Calculated properties

crystal; space group; system; functional; remark; result
AlMe3 adsorbed on W(110), with half a layer of O in threefold hollows (2×1); -; non-dissociative adsorption, θ = 0.88 nm⁻²; r2SCAN+rVV10; at best metastable, as a reacted form is lower in r2SCAN+rVV10; "total Bader charge summed over the adsorbate atoms, net of nuclear charge 0.29 e; Φ(with adsorbate) − Φ(without adsorbate) -0.30 eV"
alpha-Ti; P63/mmc; substitutional Sc atom; RPBE; the same calculation in PBEsol missed its lab check; "minimum principal component of the elastic dipole tensor (positive = expansive) 3.2 eV; intermediate eigenvalue of the elastic dipole tensor (positive for lattice expansion) 4.1 eV; maximum eigenvalue of the elastic dipole tensor P_ij (positive = expansive) 4.1 eV"
gas-phase dissociative ionization e⁻ + Sn(SMe)4 → Sn(SMe)3⁺ + SMe + 2 e⁻; -; -; r2SCAN-D4//ωB97X-D3(BJ); not checked against measurements; thermochemical onset at 0 K 9.17 eV
SiH2(NMe2)2 adsorbed on bare α-Al2O3(0001); -; non-dissociative adsorption, θ = 0.73 nm⁻²; ωB97M-V//r2SCAN+rVV10; "not checked against measurements; partly dissociated, with a bond stretched by over 18%; a bond of the surface opens"; adsorption energy, negative when adsorption is favourable -3.28 eV
gas-phase electron-impact dissociative ionization Fe(allyl) + e⁻ → allyl⁺ + Fe + 2e⁻; -; -; r2SCAN-D4//ωB97X-D3(BJ); "not checked against measurements; a ground state's spin is unsure"; thermochemical onset at 0 K 10.00 eV
Ru (0001), bare; -; "reaction [C2H5S]* + HfCl4 → Cl* + [C2H5S]HfCl3 at a full inhibitor layer of diethyl sulfide (bound by Et2S → C2H5S* + C2H5*; 2.5 per nm²), cell footprint 1.57 nm², gas pressure set to 10 Pa"; transition-state theory on rev-vdW-DF2//r2SCAN+rVV10; "not checked against measurements; from a constrained structure, not a true saddle; the products lie above the transition state; the separated products may be too high; with estimated vibrations"; "log10 of the site-normalised net rate (s⁻¹) at 150 °C, parallel reactions not considered -10.5; log10 of the site-normalised net rate (s⁻¹) at 250 °C, parallel reactions not considered -6.7; log10 of the site-normalised net rate (s⁻¹) at 350 °C, parallel reactions not considered -5.6"
one Y atom on free-standing monolayer 1H-MoS2 with two neighbouring S vacancies in the upper face; -; where it lands from above; r2SCAN+rVV10; -; "Bader charge on the Y atom 1.63 e; Hirshfeld spin moment of Y 0.20 Bohr magnetons; total spin magnetic moment 1 Bohr magnetons; nearest-neighbour Y–S distance 2.89 Å; nearest-neighbour Y–Mo distance 2.90 Å"
gas-phase dissociation SiCpMe → SiCp + CH3; -; -; r2SCAN-D4//ωB97X-D3(BJ); not checked against measurements; bond cleavage energy at 0 K 2.69 eV
CF2CO/Ir(211); -; -; optB88-vdW//rev-vdW-DF2; the same calculation in rev-vdW-DF2 missed its lab check on binding energies; "Gibbs adsorption energy within the harmonic approximation at 200 °C and 10 Pa -1.81 eV; Gibbs adsorption energy within the harmonic approximation at 300 °C and 10 Pa -1.50 eV; Gibbs adsorption energy within the harmonic approximation at 400 °C and 10 Pa -1.20 eV"
H interstitial close to the Si(001)/Si3N4 interface; -; 2.1 Å into the Si from interface 1, bonded to 1 Si at charge +1, bonded to 1 Si at charge -1; HISS; "one site in one model; its depth differs with its charge; the same calculation in HSE06 missed its lab check"; disproportionation energy U_eff for 2 D^q → D^(q+1) + D^(q−1), q = 0 0.88 eV
the gas-phase insertion Ga(CH3)3 + SiH2 → Ga(SiH2CH3)(CH3)2; -; -; ωB97M-V//ωB97X-D3(BJ); -; "reaction enthalpy ΔH_r (298 K) -236.1 kJ mol⁻¹; Gibbs free energy of the products relative to the reactants at 100 °C and 1 bar -184.6 kJ mol⁻¹; Gibbs free energy of the products relative to the reactants at 200 °C and 1 bar -170.5 kJ mol⁻¹; Gibbs free energy of the products relative to the reactants at 300 °C and 1 bar -156.4 kJ mol⁻¹; Gibbs free energy of the products relative to the reactants at 400 °C and 1 bar -142.4 kJ mol⁻¹"
amorphous In-Zn mixed oxide with a molar In-to-Zn ratio of 1:5; -; "Zn atom (bonded to 4 O; 3.60 Å from the defect) at an O vacancy holding one H (charge +1; as H on metal; the missing O was bonded to 3 In; nearest metals In at 2.1 Å, In at 2.2 Å, In at 2.9 Å, In at 3.5 Å and Zn at 3.6 Å)"; LAK on r2SCAN geometries; "such values missed their lab check; a learned potential made the glass"; ⁶⁷Zn quadrupole coupling constant (C_Q) -16.5 MHz
gaseous CF3COOH⁺; -; doublet, cation of: trifluoroacetic acid; ωB97X-D3(BJ); -; "zero-point vibrational energy (ZPVE) 1.002 eV; lowest vibrational frequency in the harmonic approximation 18 cm-1; highest harmonic vibrational frequency 3638 cm-1"
polar orthorhombic HfO2 (space group 29) with cation-site Dy at 6.25% and compensating O vacancies on 1.56% of the O sublattice; -; zero stress, single Hf30Dy2O63 SQS, homogeneous polarization switching via the tetragonal phase; DFT-r2SCAN; "not checked against measurements; the tetragonal structure is distorted"; "ferroelectric switching energy barrier 66.9 meV per formula unit; energy of the switched state relative to the initial state, with the dopant sites unchanged 19.0 meV per formula unit; spontaneous polarization P_s (half the switched charge along c) 47.5 μC/cm2"
gas-phase reaction AlCl2F → AlCl2 + F; -; -; rev-vdW-DF2//PBE0-D3(BJ); not checked against measurements; heat of reaction, ΔH, at 298 K 639.8 kJ mol⁻¹
gas-phase dissociative electron attachment e⁻ + SiH3(CH2tBu) → SiH2(CH2tBu) + H⁻; -; -; PBE0-D3(BJ)//ωB97X-D3(BJ); not checked against measurements; thermochemical onset at 0 K 3.11 eV
non-crystalline InGaZnO4 formed by cooling at 270 kelvin per picosecond; -; "O atom (neighbours Ga at 1.86 Å (which has 4 O), Zn at 2.05 Å (4 O), In at 2.18 Å (6 O), In at 2.36 Å (6 O); 2.58 Å from the defect) at an O vacancy (charge 0; the missing O was bonded to 1 In, 2 Ga and 1 Zn; nearest metals In at 1.2 Å, Ga at 1.7 Å, Ga at 2.3 Å, Zn at 2.6 Å and In at 3.6 Å)"; DFT-r2SCAN; "not checked against measurements; a learned potential made the glass; with the core hole its sign may differ"; "O 1s binding energy shift in the initial-state approximation, relative to the O mean in the pristine film 0.64 eV; defect-induced initial-state shift in the O 1s binding energy of the same atom 0.61 eV"
isolated Tc⁰–Sb⁰ atom pair; -; lowest electronic state identified; scalar-relativistic r2SCAN; -; highest occupied molecular orbital energy at a separation of 2.4 Å -4.14 eV
monoclinic ZrO2; P21/c; vacancy of O next to a vacancy of Zr, charge -1, spin 1/2, on the O site with 3 Zr at a mean 2.09 Å, about C1 symmetry, nucleus: O with 2 Zr at 2.15 to 2.22 Å, with the most spin; DFT-HSE06; this charge is never the stable one; l = 1 component of the spin population in the atom's PAW sphere 0.707 electrons
aqueous cleavage of the Si-O bond of Si(OH)-O at a corner of the prism Si6O9, on the edge between its two triangles, whose other corners bear H (a cluster model of SiO2) by acid hydrolysis with H3O⁺; -; 3 additional explicit H₂O, etchant at 1 mol L⁻¹, associative reaction path; ωB97M-V/SMD//B3LYP-D4; "this method missed its lab check; probably too high, as the hydronium must stay beside the bond"; "gas-phase electronic contribution to ΔG‡ at 25 °C 16.7 kJ mol⁻¹; continuum solvation component of the Gibbs free energy barrier at 25 °C 27.7 kJ mol⁻¹; ZPE correction to the activation free energy at 25 °C 0.1 kJ mol⁻¹; thermal enthalpy component of the free energy barrier at 25 °C -0.3 kJ mol⁻¹; entropic contribution (−TΔS‡) to the Gibbs free energy of activation at 25 °C 54.8 kJ mol⁻¹"
an interstitial O2 molecule in amorphous In-Ga-Zn oxide (In:Ga:Zn = 10:1:1); -; at a site beside a void where it rests at charge 0 as a triplet O2 molecule, with O bonded to no metal, and O bonded to no metal; HISS; "a learned potential made the glass; not checked against measurements, and a related check on crystals missed; one site in one model; includes a lasting rearrangement of the glass"; effective Hubbard correlation energy U of the defect 0.32 eV
wurtzite-phase AlN(0001) layer between two molybdenum (111) contacts held at the same potential; -; 8-cation-layer monodomain film, abrupt interfaces, body-centered cubic molybdenum strained to match; r2SCAN+rVV10; "not checked against measurements; an electrode reconstructed"; E_⊥ in the film (normal to the film plane, negative if opposing P) -0.2 MV/cm
[InF2(H2O)4]⁺ cation in water; -; singlet state, octahedral geometry; ωB97M-V/SMD//B3LYP-D4 with 12 explicit outer waters; -; summed IAO partial charge of the outer waters 0.46 e
Ge monolayer on Si(001)-(2×1), bare except at the reaction site; -; "reaction PH2* → PH* + H* (decomposition of an adsorbed fragment; the group's H moves to a surface Ge atom that is two bonds from its site, and its P atom bonds to a surface Ge atom that is two bonds from its site) at the two atoms of one dimer (Ge-PH2 and Ge-H), in-plane supercell area 2.36 nm²"; HSE06-D3(BJ)//r2SCAN+rVV10; not checked against measurements; ΔE_rxn, product at the best site found 0.03 eV